crystal & space group & system & method & result \\
\hline
tetragonal Zn$_3$Mg$_2$S$_5$ & I$\bar{4}$m2, #119 & (100) slab, 3.9 Å slab & HSE & mean nearest-neighbour distance 2.278 Å; geometric slab thickness excluding atomic radii 2.395 Å; shortest interatomic distance 2.248 Å \\
hexagonal ZnSrSi & P6$_3$/mmc, #194 & (11$\bar{2}$0) slab, 8.5 Å slab & r²SCAN & mean nearest-neighbour distance 2.624 Å; geometric slab thickness excluding atomic radii 6.486 Å; shortest interatomic distance 2.321 Å \\
Ti2NbPt3 & Imma & (001) surface, 17.7 Å film & r²SCAN & mean nearest-neighbour distance 2.751 Å; geometric slab thickness excluding atomic radii 16.07 Å; shortest interatomic distance 2.706 Å \\
trigonal Pb$_2$CaTe$_3$ & P$\bar{3}$m1, #164 & (11$\bar{2}$0) slab, 11.3 Å slab & HSE & mean nearest-neighbour distance 3.114 Å; geometric slab thickness excluding atomic radii 9.285 Å; shortest interatomic distance 3.055 Å \\
hexagonal MoWZn$_2$N$_4$ & P$\bar{6}$m2, #187 & (11$\bar{2}$0) slab, 5.8 Å slab & r²SCAN & mean nearest-neighbour distance 1.905 Å; geometric slab thickness excluding atomic radii 4.980 Å; shortest interatomic distance 1.828 Å \\
Mg3SeTe2 & Cc & (010) surface, 13.3 Å film & HSE & mean nearest-neighbour distance 2.620 Å; geometric slab thickness excluding atomic radii 11.54 Å; shortest interatomic distance 2.500 Å \\
monoclinic IrSrO$_4$ & C2/c, #15 & (001) slab, 10.2 Å slab & r²SCAN & mean nearest-neighbour distance 1.958 Å; geometric slab thickness excluding atomic radii 10.12 Å; shortest interatomic distance 1.733 Å \\
K$_4$RbF$_5$ & - & thin (110)-oriented layer, approximately 11 Å thick, {321} in cubic notation, with sodium replacing the outermost potassium & GGA-PBEsol & mean nearest-neighbour distance 2.438 Å; thickness d from the bottommost to the topmost atom 9.610 Å; separation between a replacement atom and the closest atom in the rest of the thin film 2.090 Å \\